Calculated properties

- dissociation of adsorbed Al(CH₃)Br into Al(CH₃)* and Br* on Al-terminated Al₃Ta(110): harmonic transition-state theory on r2SCAN+rVV10//rev-vdW-DF2 (remark: the same calculation in rev-vdW-DF2 missed its lab check on barriers; the saddle has no imaginary mode on a rigid slab) log10 of the forward rate constant in s⁻¹ at 200 °C 8.6, log10 of the forward rate constant in s⁻¹ at 300 °C 9.4, log10 of the forward rate constant in s⁻¹ at 400 °C 9.9, common logarithm of the rate constant of the back reaction in s⁻¹ per site, at 300 °C and unit coverages 12.8